First-principles data

A neutral Al-on-Ga antisite in InGaAlN3 [P3m1] (24-atom cell, from the pure elements) was studied in PBEsol, where its E_f equals -1.7 eV.
CoLaBC [P4/nmm] was studied in vdW-DF-cx, where its magnetization M equals 0.1 Bohr magnetons per atom.
germanium(II) iodide [R-3m] was studied in r2SCAN, where its orientationally averaged effective hole mass (harmonic average) equals 1.510 mₑ.
Within r2SCAN, CoTi5 [P63/mmc] is found to have an electronic density of states near the Fermi level (within about 0.4 eV) of 1.136 states/eV per atom.
A neutral missing iron atom in Fe3Mg2P [R-3m] (24-atom cell) was studied in HSE06 (remark: not the ground state), where its maximum site-projected spin moment equals 2.814 μ_B.
N substituting for O (1-fold site) in AgCrO3F [C2/m] (8.33% N) was studied in mTASK (remark: doubtful), where its total spin moment ms of the cell equals 1 μ_B and its maximum site-projected spin moment equals 0.578 μ_B.
Within PBEsol, the (110) face of TaCs2Br6 [Fm-3m] (7.5 Å film) is found to have a work function of 3.8 eV.
Al2Ga4PAs5 [R3] was studied in PET-OMat-S (machine-learned potential), where its single-crystal elastic constant C44 equals 34.02 GPa, its Poisson's ratio (Hill) equals 0.236, its hardness (Vickers, empirical estimate) equals 6.091 GPa, its longitudinal wave speed cL in a polycrystal equals 5.152 km s⁻¹, its transverse sound velocity vt of the polycrystalline aggregate equals 3.027 km s⁻¹ and its Debye characteristic temperature from elastic data equals 350.2 K.